Calculated properties

* amorphous Al$_{2}$O$_{3}$ surface with an OH density of 7.2 nm⁻², reaction [C4H4N]* + MoCl5 → Cl* + [C4H4N]MoCl4 at a full inhibitor layer of pyrrole (bound by pyrrole + OH* → C4H4N* + H2O; 2.7 per nm²), less one molecule per cell,, 1.11 nm² periodic slab model: HSE06-D3(BJ)//r²SCAN+rVV10 (remark: not checked against measurements; from a constrained structure, not a true saddle; one patch of a glass that a learned potential made; the slab has a lower form) saddle-point energy relative to the isolated reactants -1.08 eV
* ZrO$_{2}$:Y (Pca2₁, 6.25% cation-site substitution, 1.56% of O sites vacant for charge balance), (111) film, ε$_{xx}$ = ε$_{yy}$ = +1%, single SQS cell (Zr$_{30}$Y$_{2}$O$_{63}$): GGA-PBEsol (remark: not checked against measurements) unit-cell parameter a 5.282 Å, b-axis lattice parameter 5.086 Å, unit-cell parameter c 5.119 Å
* amorphous oxide of In and Ga in the atomic ratio 1:2, O atom (neighbours Ga at 1.94 Å (which has 6 O), Ga at 1.98 Å (5 O), Ga at 2.12 Å (4 O), In at 2.20 Å (6 O); 3.1 Å from the defect) at an O vacancy (charge +1; the missing O was bonded to 2 In and 1 Ga; nearest metals Ga at 1.9 Å, In at 2.7 Å, Ga at 3.0 Å, Ga at 3.2 Å and In at 3.2 Å): r²SCAN (remark: not checked against measurements; a learned potential made the glass; it may ionize in a larger cell; this form is never the stable one in HSE06) ¹⁷O a$_{iso}$ -60.4 MHz, ¹⁷O HFC tensor principal value of least magnitude -50.2 MHz, ¹⁷O HFC tensor principal value of intermediate magnitude -50.2 MHz, principal value of A(¹⁷O) with the largest magnitude -80.8 MHz
* P inserted interstitially at a Σ3 symmetric tilt grain boundary in BCC W (boundary plane (111), tilt axis [1$\bar{1}$0]), phosphorus at an areal density of one atom per 0.17 nm² of interface, tensile loading normal to the interface at 0 K, transverse lattice held constant, 30-site bicrystal with a minimum width of 4.5 Å and interfaces 14 Å apart, strain based on the impurity-free bicrystal's length: r²SCAN distance between the W-W neighbours that the load stretches most (at 0% strain) 2.74 Å, distance from the center of the largest void to the nearest nucleus at 0% strain 2.2 Å
* gas-phase dissociative ionization e⁻ + 4-FC6H4NH2 → C6H5FN (SMILES [NH]c1ccc(F)cc1) + H⁺ + 2 e⁻, parent molecule: 4-fluoroaniline: PBE0-D3(BJ)//ωB97X-D3(BJ) 0 K thermochemical limit for the reaction 17.35 eV
* am-InGaZnO$_{4}$, O atom (bonded to 2 In and 1 Ga; 2.81 Å from the defect) at an O vacancy holding one H (charge +1; as H on metal; the missing O was bonded to 3 In and 1 Ga; nearest metals In at 1.9 Å, In at 2.1 Å, Ga at 2.4 Å, In at 2.4 Å and Ga at 3.3 Å): r²SCAN (remark: not checked against measurements; a learned potential made the glass; includes a lasting rearrangement of the glass; without the cell's charged background, about 0.2 eV higher per unit of positive charge; with the core hole its sign may differ) O 1s XPS binding energy shift (initial-state approximation) referenced to the mean of all O sites in the defect-free film -0.22 eV, O 1s BE shift (initial state only, same atom, defective minus pristine) -0.07 eV
* SF$_{6}$ on the siloxane-terminated α-quartz SiO$_{2}$(0001) surface, molecular adsorption, coverage 0.70 nm⁻²: ωB97M-V//r²SCAN+rVV10 (remark: not checked against measurements) binding energy to the surface (negative if bound) -0.24 eV
* gaseous Al(SiMe3), name: (trimethylsilyl)aluminium: ωB97M-V//ωB97X-D3(BJ) (remark: not checked against measurements) IE_ad 6.47 eV
* the reaction Al(CH3)2ClI* → Al(CH3)2Cl* + I* on Al-terminated θ-CuAl2(001): optB88-vdW//rev-vdW-DF2 (remark: the same calculation in rev-vdW-DF2 missed its lab check; the saddle has no imaginary mode on a rigid slab) activation barrier relative to the adsorbed reactant 0.13 eV
* gallium(III) arsenide (GaAs) (space group F$\bar{4}$3m), Mn replacing Ga at the coherent twin interface with (111) twin plane, rotation twin, q = -1: r²SCAN μ(Mn) at the nearest site to the fault plane 4.36 Bohr magnetons, m_Mn away from the fault (bulk-like site) 4.35 Bohr magnetons
* Mo(NH2)(HI)I3 adsorbed on Mo/N-terminated β-Mo2N(001): rev-vdW-DF2 (remark: this method missed its lab check; the program warned about an electronic state; some starts fell apart, so it may be short-lived) formation energy w.r.t. Mo(s) + HI(g) + NH$_{3}$(g) + H$_{2}$(g) -7.06 eV
* adlayer of NH on Si-terminated IrSi(011) (axes b < a < c), periodic surface cell of 1.57 square nanometres: RPBE//rev-vdW-DF2 (remark: not checked against measurements; lies above a mixture of thinner and denser layers in rev-vdW-DF2) adlayer formation energy per adsorbate at 2.5/nm², with gaseous NH$_{3}$ and H$_{2}$ as reference states 0.90 eV, adlayer formation energy per adsorbate at 5.1/nm², with gaseous NH$_{3}$ and H$_{2}$ as reference states 0.83 eV, adlayer formation energy per adsorbate at 7.6/nm², with gaseous NH$_{3}$ and H$_{2}$ as reference states 0.78 eV
* LiNi$_{2}$Si (space group Fm$\bar{3}$m): HSE (remark: not checked against measurements; this method has a lower state, which isn't used) ballistic-limit conductance per cross-sectional area, current crossing the (001) plane 1.13 ×10¹⁵ S/m², ballistic-limit conductance per cross-sectional area, current crossing the (110) plane 1.18 ×10¹⁵ S/m², ballistic-limit conductance per cross-sectional area, current crossing the (111) plane 1.23 ×10¹⁵ S/m², direction-averaged specific Sharvin conductance 1.18 ×10¹⁵ S/m²
* gaseous Cr(OH)⁻, quintet, anion of: hydroxochromium: ωB97X-D3(BJ) zero-point energy correction 0.310 eV
* indium(III) phosphide (InP), As atom occupying an In lattice site (AsIn), charge-state-specific ground-state geometry: r²SCAN relaxation volume ΔV$_{rel}$ of the +1 charge state, Fermi energy at the valence band edge -2.5 Å³, ΔV$_{rel}$ (q = +1, E$_{F}$ = E$_{C}$) 11.2 Å³, dΔE_f/dε for (001) in-plane biaxial strain (positive in tension), q = +1, ε$_{F}$ = 0 at the VBM 10 meV/%, strain derivative of the defect formation energy under uniaxial tension along [110], charge state +1, Fermi level at the VBM 5 meV/%
* an isolated pair of neutral K and Fe atoms, lowest electronic state found, relative to the separate atoms: scalar-relativistic PBE0 (remark: not checked against measurements) V(r = 0.2 Å) 9365.2 eV, V(r = 0.25 Å) 5845.0 eV, V(r = 0.3 Å) 3795.0 eV, V(r = 0.35 Å) 2540.9 eV, V(r = 0.4 Å) 1766.1 eV, V(r = 0.45 Å) 1274.9 eV